Calculated properties

| Compound | Symmetry | Case | experimental value | Method | Remark | Result |
|---|---|---|---|---|---|---|
| Cu6InSn | Fm-3m | on the lattice of Ag6InSn | - | GGA-PBEsol | - | mean density of states in a window of roughly ±0.2 eV centred on E_F 0.369 states/eV per atom |
| GaInLa2 | P4/mmm, #123 | - | - | WC | - | mean density of states in a window of roughly ±0.2 eV centred on E_F 0.608 states/eV per atom; ⟨v_F⟩ 3.280 10⁵ m/s |
| Zr3Mg | I4/mmm, #139 | - | - | r²SCAN+rVV10 | - | mean density of states in a window of roughly ±0.2 eV centred on E_F 0.779 states/eV per atom; ⟨v_F⟩ 2.484 10⁵ m/s |
| PtSeTe | P-3m1 | -2.25% uniaxial strain along [1-100], other dimensions held | - | vdW-DF-cx | - | mean density of states in a window of roughly ±0.2 eV centred on E_F 0.415 states/eV per atom |
| Nb4TiTaSi4 | P4/m, #83 | +1% biaxial strain in the (001) plane, other dimensions held | - | LDA (VWN) | - | mean density of states in a window of roughly ±0.2 eV centred on E_F 0.580 states/eV per atom |
| TaScP2 | P4/mmm, #123 | on the lattice of ScZrP2 | - | LDA | - | mean density of states in a window of roughly ±0.2 eV centred on E_F 0.576 states/eV per atom; ⟨v_F⟩ 6.050 10⁵ m/s |
| hexagonal FeGe | P6/mmm, #191 | - | ordered moment 1.67 μB (hexagonal, for Fe, 4.2 K) | r²SCAN+rVV10 | - | mean density of states in a window of roughly ±0.2 eV centred on E_F 0.529 states/eV per atom; spin polarization around the Fermi energy 1.48 %; largest local magnetic moment (spin contribution) 2.340 μ_B |
| La2NBi | P4/nmm, #129 | - | - | WC | - | mean density of states in a window of roughly ±0.2 eV centred on E_F 0.141 states/eV per atom |
| BiAu3Te4 | C2/m, #12 | - | - | GGA-PBEsol | - | mean density of states in a window of roughly ±0.2 eV centred on E_F 0.355 states/eV per atom |
| AlCoMn | P4/nmm, #129 | - | - | GGA-PBEsol | - | mean density of states in a window of roughly ±0.2 eV centred on E_F 0.838 states/eV per atom; spin polarization around the Fermi energy -31.72 %; largest local magnetic moment (spin contribution) 1.396 μ_B |
| IrMn3Hf2 | R-3m, #166 | - | - | GGA-PBEsol | not the ground state | mean density of states in a window of roughly ±0.2 eV centred on E_F 1.200 states/eV per atom; spin polarization around the Fermi energy -1.57 %; largest local magnetic moment (spin contribution) 0.679 μ_B |
| In4BSb5 | Imm2, #44 | +1% biaxial strain in the (001) plane | - | GGA-PBEsol | - | mean density of states in a window of roughly ±0.2 eV centred on E_F 0.065 states/eV per atom; E(ε) − E(0) 1.257 meV per atom; mean in-plane stress (negative in compression) 0.662 GPa |
| TiW2Al2 | P4/mbm | - | - | r²SCAN | - | mean density of states in a window of roughly ±0.2 eV centred on E_F 0.318 states/eV per atom |
| GaMn | Cmcm, #63 | +2.4% shear strain between [100] and [010] | - | GGA-PBEsol | - | mean density of states in a window of roughly ±0.2 eV centred on E_F 0.545 states/eV per atom; ⟨v_F⟩ 3.676 10⁵ m/s; spin polarization around the Fermi energy -8.48 %; largest local magnetic moment (spin contribution) 2.528 μ_B; E(ε) − E(0) 0.002 meV per atom; shearing stress -0.004 GPa |
| AlAg3 | Cmmm, #65 | - | - | LDA (VWN) | - | mean density of states in a window of roughly ±0.2 eV centred on E_F 0.281 states/eV per atom; ⟨v_F⟩ 9.709 10⁵ m/s |
| LaCuAl3 | I4mm | - | - | mBEEF | - | mean density of states in a window of roughly ±0.2 eV centred on E_F 0.261 states/eV per atom |
| VPt | P4/mmm | -1% uniaxial strain along [001] | - | PBEsol+D3(BJ)-ATM | - | mean density of states in a window of roughly ±0.2 eV centred on E_F 0.658 states/eV per atom; ⟨v_F⟩ 4.716 10⁵ m/s; E(ε) − E(0) 1.967 meV per atom; axial stress under uniaxial loading (tensile positive) -4.116 GPa |
| PdNiPt8 | P4/m, #83 | +1.6% biaxial strain in the (001) plane, other dimensions held | - | HSEsol | - | mean density of states in a window of roughly ±0.2 eV centred on E_F 0.512 states/eV per atom; spin polarization around the Fermi energy -36.36 %; largest local magnetic moment (spin contribution) 1.457 μ_B |
| Li2CaSr3 | P4/mmm, #123 | on the lattice of Sr3CaZn2 | - | BEEF-vdW | - | mean density of states in a window of roughly ±0.2 eV centred on E_F 1.081 states/eV per atom |
| AlB3As4 | R3m, #160 | at 10 GPa | - | GFN1-xTB (tight binding) | - | mean density of states in a window of roughly ±0.2 eV centred on E_F 0.081 states/eV per atom |
| Ni2ZrSi2 | I4/mmm, #139 | - | - | r²SCAN | - | mean density of states in a window of roughly ±0.2 eV centred on E_F 0.546 states/eV per atom; intraband plasma frequency ω_p (isotropic average) 5.357 eV; free-carrier plasma energy in the ab plane 4.675 eV; Drude plasma energy ħω_p along the c axis 6.510 eV; (ρλ)_avg over directions 9.644 10⁻¹⁶ Ω m²; in-plane ρλ product 11.71 10⁻¹⁶ Ω m² |
| Al3MgBa | I-4m2, #119 | - | - | GGA-PBEsol | - | mean density of states in a window of roughly ±0.2 eV centred on E_F 0.358 states/eV per atom; Hill shear modulus 35.74 GPa; Hill-averaged Young's modulus 86.11 GPa; elastic stiffness c11 82.44 GPa; elastic stiffness c12 27.43 GPa; elastic stiffness c13 32.52 GPa |
| Ru3LuB | Pm-3m, #221 | on the lattice of HfRu3B | - | HISS+SOC | - | mean density of states in a window of roughly ±0.2 eV centred on E_F 0.593 states/eV per atom |
| Ti4PAsBiSb | P2/m | - | - | r²SCAN | - | mean density of states in a window of roughly ±0.2 eV centred on E_F 0.632 states/eV per atom |
| ScAu2Sn | P4/mmm | - | - | LDA | - | mean density of states in a window of roughly ±0.2 eV centred on E_F 0.524 states/eV per atom; ⟨v_F⟩ 6.525 10⁵ m/s |
| CrRh4 | I4/m | +1% uniaxial strain along [100], other dimensions held | - | rev-vdW-DF2 | - | mean density of states in a window of roughly ±0.2 eV centred on E_F 1.140 states/eV per atom; spin polarization around the Fermi energy 18.35 %; largest local magnetic moment (spin contribution) 1.965 μ_B |
| Zr2SSeTe2 | P3m1, #156 | +1% uniaxial strain along [11-20], other dimensions held | - | rVV10 | - | mean density of states in a window of roughly ±0.2 eV centred on E_F 0.223 states/eV per atom; E(ε) − E(0) 0.704 meV per atom; axial stress under uniaxial loading (tensile positive) 0.839 GPa |
| Zr2S3Te | P3m1 | +0.5% biaxial strain in the (0001) plane | - | HSE | - | mean density of states in a window of roughly ±0.2 eV centred on E_F 0.127 states/eV per atom |
| Ag5Si | P-62m | - | - | SOGGA11 | - | mean density of states in a window of roughly ±0.2 eV centred on E_F 0.383 states/eV per atom |
| ZnCu6Au | P4/mmm, #123 | - | - | r²SCAN | - | mean density of states in a window of roughly ±0.2 eV centred on E_F 0.251 states/eV per atom |
| CdZn3O4 | Pmmm, #47 | - | - | GGA-PBEsol | - | mean density of states in a window of roughly ±0.2 eV centred on E_F 0.044 states/eV per atom; Hill shear modulus 60.09 GPa; Hill-averaged Young's modulus 161.6 GPa; ν_VRH 0.344; polycrystalline longitudinal sound velocity 5.878 km/s; transverse sound velocity v_t of the polycrystalline aggregate 2.864 km/s |
| BaPd2Sn2 | C2/m | - | - | GGA-PBEsol | - | mean density of states in a window of roughly ±0.2 eV centred on E_F 0.553 states/eV per atom |